{"formula": "(NbxV1−x)2CAs (x = 0.25)", "sg": "P63/mmc", "case": "randomly substituted solid solution", "xc": "DFT (r2SCAN)", "mixing enthalpy [meV atom⁻¹]": 30.7, "regular-solution interaction parameter [eV per shared site]": 0.328, "density [g/cm³]": 6.98, "excess volume over the linear Vegard interpolation between end members [%]": 0.7}
{"formula": "Ta2.25Mo0.75B2", "sg": "P4/mbm", "case": "random alloy", "xc": "DFT (r2SCAN)", "mixing enthalpy [meV atom⁻¹]": -29.2, "regular-solution interaction parameter [eV per shared site]": -0.260, "density [g/cm³]": 13.57, "excess volume over the linear Vegard interpolation between end members [%]": 0.0}
{"formula": "Ti2InN0.5C0.5", "sg": "P63/mmc", "case": "randomly substituted solid solution", "xc": "DFT (r2SCAN)", "mixing enthalpy [meV atom⁻¹]": -16.9, "regular-solution interaction parameter [eV per shared site]": -0.270, "density [g/cm³]": 6.33, "excess volume over the linear Vegard interpolation between end members [%]": 0.1}
{"formula": "Mo(S1−xSex)2 (x = 0.3715)", "sg": "R3m", "case": "randomly substituted solid solution", "xc": "r2SCAN+rVV10", "mixing enthalpy [meV atom⁻¹]": 2.2, "regular-solution interaction parameter [eV per shared site]": 0.014, "density [g/cm³]": 5.65, "excess volume over the linear Vegard interpolation between end members [%]": 0.6}
{"formula": "Au(Al1−xInx)2 (x = 0.262)", "sg": "Fm-3m", "case": "randomly substituted solid solution", "xc": "DFT (r2SCAN)", "mixing enthalpy [meV atom⁻¹]": 44.3, "regular-solution interaction parameter [eV per shared site]": 0.343, "density [g/cm³]": 8.44, "excess volume over the linear Vegard interpolation between end members [%]": 0.1}
{"formula": "ScNb0.25Ta0.75O4", "sg": "P2/c", "case": "random alloy", "xc": "DFT (r2SCAN)", "mixing enthalpy [meV atom⁻¹]": 0.0, "regular-solution interaction parameter [eV per shared site]": -0.001, "density [g/cm³]": 6.37, "excess volume over the linear Vegard interpolation between end members [%]": 0.0}
{"formula": "TixZr1−xS2 (x = 0.744)", "sg": "P-3m1", "case": "randomly substituted solid solution", "xc": "r2SCAN+rVV10", "mixing enthalpy [meV atom⁻¹]": 15.2, "regular-solution interaction parameter [eV per shared site]": 0.240, "density [g/cm³]": 3.37, "excess volume over the linear Vegard interpolation between end members [%]": 0.3}
{"formula": "As2S1.875O1.125", "sg": "P21/c", "case": "random alloy", "xc": "r2SCAN+rVV10", "remark": "The cell didn't keep the structure that is given, since its atoms moved up to 1.7 Å from their sites and it was strained by 7%, so its values are those of a distorted form", "mixing enthalpy [meV atom⁻¹]": 71.1, "regular-solution interaction parameter [eV per shared site]": 0.506, "density [g/cm³]": 3.29, "excess volume over the linear Vegard interpolation between end members [%]": 12.8}
{"formula": "FexIn1−xPO4 (x = 0.75)", "sg": "Cmcm", "case": "randomly substituted solid solution", "xc": "r2SCAN+U", "mixing enthalpy [meV atom⁻¹]": 4.8, "regular-solution interaction parameter [eV per shared site]": 0.155, "spin magnetisation per atom [Bohr magnetons per atom]": 0.00, "density [g/cm³]": 4.10, "excess volume over the linear Vegard interpolation between end members [%]": 0.1}
{"formula": "LuScSi2O7", "sg": "C2/m", "case": "randomly substituted solid solution", "xc": "DFT (r2SCAN)", "mixing enthalpy [meV atom⁻¹]": 4.4, "regular-solution interaction parameter [eV per shared site]": 0.097, "density [g/cm³]": 4.88, "excess volume over the linear Vegard interpolation between end members [%]": -0.1}
{"formula": "Co2Fe0.5Mn0.5Al", "sg": "Fm-3m", "case": "random alloy", "xc": "DFT (r2SCAN)", "mixing enthalpy [meV atom⁻¹]": -2.8, "regular-solution interaction parameter [eV per shared site]": -0.044, "spin magnetisation per atom [Bohr magnetons per atom]": 1.16, "density [g/cm³]": 7.33, "excess volume over the linear Vegard interpolation between end members [%]": 0.1}
{"formula": "LaxSr1−xPd2Ge2 (x = 0.75)", "sg": "I4/mmm", "case": "randomly substituted solid solution", "xc": "DFT (r2SCAN)", "mixing enthalpy [meV atom⁻¹]": 4.0, "regular-solution interaction parameter [eV per shared site]": 0.105, "density [g/cm³]": 8.22, "excess volume over the linear Vegard interpolation between end members [%]": -0.1}
{"formula": "Gd0.5Y0.5VO4", "sg": "I41/amd", "case": "random alloy", "xc": "DFT (r2SCAN)", "mixing enthalpy [meV atom⁻¹]": 0.7, "regular-solution interaction parameter [eV per shared site]": 0.018, "spin magnetisation per atom [Bohr magnetons per atom]": 0.00, "density [g/cm³]": 4.87, "excess volume over the linear Vegard interpolation between end members [%]": 0.0}
{"formula": "V0.75Mo2.25Si", "sg": "Pm-3n", "case": "randomly substituted solid solution", "xc": "DFT (r2SCAN)", "mixing enthalpy [meV atom⁻¹]": -48.8, "regular-solution interaction parameter [eV per shared site]": -0.347, "spin magnetisation per atom [Bohr magnetons per atom]": 0.00, "density [g/cm³]": 8.30, "excess volume over the linear Vegard interpolation between end members [%]": 0.0}
{"formula": "CuWxMo1−xO4 (x = 0.375)", "sg": "P-1", "case": "randomly substituted solid solution", "xc": "DFT (r2SCAN)", "mixing enthalpy [meV atom⁻¹]": 0.5, "regular-solution interaction parameter [eV per shared site]": 0.012, "spin magnetisation per atom [Bohr magnetons per atom]": 0.00, "density [g/cm³]": 6.38, "excess volume over the linear Vegard interpolation between end members [%]": 0.0}
{"formula": "BaCrxCo1−xP2O7 (x = 0.25)", "sg": "P-1", "case": "randomly substituted solid solution", "xc": "r2SCAN+U", "mixing enthalpy [meV atom⁻¹]": 1.4, "regular-solution interaction parameter [eV per shared site]": 0.080, "spin magnetisation per atom [Bohr magnetons per atom]": 0.00, "density [g/cm³]": 4.23, "excess volume over the linear Vegard interpolation between end members [%]": 0.1}
{"formula": "NbSe1.5S0.5", "sg": "P63/mmc", "case": "random alloy", "xc": "r2SCAN+rVV10", "mixing enthalpy [meV atom⁻¹]": 1.8, "regular-solution interaction parameter [eV per shared site]": 0.015, "spin magnetisation per atom [Bohr magnetons per atom]": 0.28, "density [g/cm³]": 5.80, "excess volume over the linear Vegard interpolation between end members [%]": 0.4}
{"formula": "Al1−xRhx (x = 0.254)", "sg": "Fm-3m", "case": "randomly substituted solid solution", "xc": "DFT (r2SCAN)", "mixing enthalpy [meV atom⁻¹]": -513.3, "regular-solution interaction parameter [eV per shared site]": -2.709, "density [g/cm³]": 5.23, "excess volume over the linear Vegard interpolation between end members [%]": -4.2}
{"formula": "La1.5Gd0.5O3", "sg": "Ia-3", "case": "random alloy", "xc": "DFT (r2SCAN)", "mixing enthalpy [meV atom⁻¹]": 9.5, "regular-solution interaction parameter [eV per shared site]": 0.126, "spin magnetisation per atom [Bohr magnetons per atom]": 0.00, "density [g/cm³]": 6.28, "excess volume over the linear Vegard interpolation between end members [%]": 0.0}
{"formula": "CoxRh1−xAl (x = 0.733)", "sg": "Pm-3m", "case": "randomly substituted solid solution", "xc": "DFT (r2SCAN)", "mixing enthalpy [meV atom⁻¹]": 16.1, "regular-solution interaction parameter [eV per shared site]": 0.165, "spin magnetisation per atom [Bohr magnetons per atom]": 0.00, "density [g/cm³]": 6.78, "excess volume over the linear Vegard interpolation between end members [%]": 0.9}
{"formula": "Zr2Si0.75Ni0.25", "sg": "I4/mcm", "case": "random alloy", "xc": "DFT (r2SCAN)", "mixing enthalpy [meV atom⁻¹]": 33.7, "regular-solution interaction parameter [eV per shared site]": 0.539, "density [g/cm³]": 6.29, "excess volume over the linear Vegard interpolation between end members [%]": 0.4}
{"formula": "GexSn1−xS (x = 0.375)", "sg": "Pnma", "case": "randomly substituted solid solution", "xc": "r2SCAN+rVV10", "mixing enthalpy [meV atom⁻¹]": 6.1, "regular-solution interaction parameter [eV per shared site]": 0.052, "density [g/cm³]": 4.75, "excess volume over the linear Vegard interpolation between end members [%]": 0.6}
{"formula": "Pb0.743Cd0.257Te", "sg": "Fm-3m", "case": "random alloy", "xc": "r2SCAN+rVV10", "remark": "The semilocal gap was 0.16 eV narrower at other k-points than at the end members' valleys, so the gap is too wide by about that", "mixing enthalpy [meV atom⁻¹]": 8.5, "regular-solution interaction parameter [eV per shared site]": 0.089, "density [g/cm³]": 7.95, "excess volume over the linear Vegard interpolation between end members [%]": 0.0}
{"formula": "BaMoxNb1−xO3 (x = 0.25)", "sg": "Pm-3m", "case": "randomly substituted solid solution", "xc": "r2SCAN+U", "mixing enthalpy [meV atom⁻¹]": -49.9, "regular-solution interaction parameter [eV per shared site]": -1.332, "density [g/cm³]": 6.68, "excess volume over the linear Vegard interpolation between end members [%]": 1.1}